Formula  Space group  Theory  Bulk modulus B [GPa]
TbMg3  Fm-3m  DFT (r2SCAN)  43